With RPBE//rev-vdW-DF2, we obtain for O2 dissociation (O2* → 2 O*) on Ru(0001) with 5.9 preadsorbed CO per nm² (1.02 nm² surface supercell) (remark: not checked against measurements; an adsorbed state may be short-lived) a reaction energy at infinite separation of the adsorbed species of -3.36 eV. With r2SCAN+rVV10, we obtain for a shorted capacitor of wurtzite Zn0.67Mg0.33O (0001) between N-ended VN(111) electrodes (8 cation planes thick, ordered alloy with zigzag chains of the rarer cation, rock-salt VN strained to fit the film, abrupt single-domain model, at the interface that the polarization points toward) (remark: not checked against measurements; an electrode reconstructed) an areal number density of film Zn to electrode N contacts of 7.3 per nm², a smallest interatomic separation between film-side Zn and electrode-side N of 2.04 Å, an average Zn(film)–N(electrode) bond length of 2.14 Å, an areal number density of film Mg to electrode N contacts of 7.3 per nm², a smallest interatomic separation between film-side Mg and electrode-side N of 2.25 Å and an average Mg(film)–N(electrode) bond length of 2.28 Å. Calculations on an O atom (bonded to 3 In and 1 Zn; 3.39 Å from the defect) at an O vacancy (charge +2; the missing O was bonded to 3 In; nearest metals In at 2.5 Å, In at 2.6 Å, In at 2.6 Å, In at 3.4 Å and In at 3.4 Å) in a-InZnO (In:Zn = 5:1) with HSE06 on r2SCAN geometries (remark: such values missed their lab check; a learned potential made the glass) yield a ¹⁷O quadrupolar coupling constant C_Q of 2.63 MHz. Calculations on interstitial palladium diffusion in cubic wolfram (W) (Pm-3n) with RPBE on r2SCAN geometries (remark: not checked against measurements) yield a transition-state solution energy of Pd, highest saddle, vs. elemental bulk Pd of 7.55 eV. With r2SCAN with half a core hole, we obtain for an O atom (of a hydroxyl; neighbours Ga at 1.96 Å (which has 5 O), Zn at 2.00 Å (4 O); H at 0.976 Å; 0.98 Å from the defect) at interstitial H (charge +1; as a hydroxyl; nearest metals Ga at 2.4 Å, Zn at 2.6 Å, Zn at 2.6 Å, Ga at 2.8 Å and Zn at 3.1 Å) in a-In–Ga–Zn–O with cation ratio In:Ga:Zn = 1:3:6 (smeared by 1 eV, energy axis anchored to the peak position measured for ZnO) (remark: not checked against measurements; a learned potential made the glass) a cross section at the 1st of 3 maxima in the O K-edge NEXAFS spectrum of 0.95 Mb, an O K-edge absorption cross section at the 2nd of 3 peaks of 1.38 Mb and a photoabsorption cross-section σ at the 3rd of 3 O K-edge peaks of 0.75 Mb. With LDA, we obtain for Bi/Na-substituted SrHfO3 in the perovskite structure (1 Sr-site Bi and 1 Sr-site Na per 8 f.u.) (stress-free Pm cell, most stable ordering found, pseudocubic frame with a ≤ b ≤ c, single-domain state at 0 K, strain held fixed) (remark: the same calculation in r2SCAN+rVV10 missed its lab check; functionals give different space groups; the cell is polar, so this may be a frozen ferroelectric's response) a mean static relative permittivity of 44.5, an ε_s along a of 36.4, an ε_b(0) of 41.0 and a static dielectric constant along c of 56.1. With r²SCAN, we obtain for a Ga atom (bonded to 4 O; 3.69 Å from the defect) at an O vacancy holding two H (charge +2; as one H on metal and a hydroxyl; the missing O was bonded to 1 In, 1 Ga and 2 Zn; nearest metals Zn at 2.0 Å, Zn at 2.0 Å, In at 2.2 Å, Ga at 2.4 Å and Zn at 3.4 Å) in a-In–Ga–Zn–O with cation ratio In:Ga:Zn = 1:1:2 (remark: not checked against measurements; a learned potential made the glass; without the cell's charged background, about 0.2 eV higher per unit of positive charge; with the core hole its sign may differ) an initial-state Ga 1s core-level binding energy shift relative to the Ga average in the defect-free film of 0.16 eV and an initial-state gallium 1s core-electron binding energy minus that of the same atom without the defect of 0.12 eV. With r2SCAN+rVV10//rev-vdW-DF2, we obtain for SiClCH2CHCH2(a) → CH2CHCH2(a) + SiCl(a), CoSi2(110), Co/Si termination (remark: the same calculation in rev-vdW-DF2 missed its lab check; the surface itself rearranges) a forward activation barrier from the adsorbed reactant of 1.07 eV. Calculations on the hydrolytic Si–N bond cleavage in the silicon nitride model cluster SiF3–N(SiH3)2 by water with CH₃COOH assistance in the aqueous phase (3 additional explicit water molecules, 1 M etchant, associative mechanism) with LC-ωPBE-D3(BJ)/SMD//B3LYP-D4 (remark: this method missed its lab check) yield a ΔG‡ of TS4 (Si–N bond scission) measured from the separated reactants at 25 °C of 12.9 kJ mol⁻¹ and a product-complex free energy at 25 °C, referenced to the free reactants of -17.7 kJ mol⁻¹. With HSE06 on r2SCAN geometries, we obtain for an O vacancy (charge +1; the missing O was bonded to 2 In and 1 Ga; nearest metals Ga at 1.8 Å, In at 2.1 Å, In at 2.3 Å, In at 3.2 Å and Ga at 3.3 Å) in a-InGaO (In:Ga = 2:1) (remark: not checked against measurements; a learned potential made the glass; the structure isn't a minimum in HSE06; it may ionize in a larger cell; this form is never the stable one in HSE06) a standard deviation of the full EPR spectrum due to In, Ga and H hyperfine splittings of 106.1 mT, a standard deviation of the full EPR spectrum due to In, Ga and H hyperfine splittings excluding the largest-contributing nucleus of 70.6 mT and an effective fraction of the ~180-atom cell over which the spin is delocalised (participation ratio) of 0.055. With DD-RSH-CAM, we obtain for a substitutional ruthenium impurity at the indium site (Ru_In) in cubic Al3InP4 (P-43m) (atomically ordered alloy) (remark: less sure for a partly filled d or f shell) a (+/0) thermodynamic transition level above the valence band edge of 1.12 eV, a donor ionization energy (+/0) of 1.43 eV, an acceptor ionization energy (0/−) of 1.73 eV, a (0/−) thermodynamic transition level below the conduction band edge of 0.82 eV, a (−/2−) thermodynamic transition level above the valence band edge of 2.18 eV and a (−/2−) thermodynamic transition level below the conduction band edge of 0.37 eV. Calculations on an O atom (in C4H10GaO3; bonded to 2 O; accepting an H bond from O) of the adsorbed product of the step O-GaEt2* + O3 → O-GaEt(CH2CH2-OOOH)* (earlier: GaEt3 binds at O-H and loses Et as C2H6) on hydroxylated β-Ga2O3(010), with 5.8 terminal OH and 5.8 bridging OH per nm² (coverage 0.73 per nm²) with r2SCAN on r2SCAN+rVV10 geometries (remark: the product may have lower forms; less sure, as electrons probably drifted into a level that the hole pulls down) yield an atoms-in-molecules (AIM) charge on O with the core vacancy present and its charge counted of -0.01 e and a gain in QTAIM electron population of the adsorbate due to the core hole (exaggerates the charge transfer) of 0.19.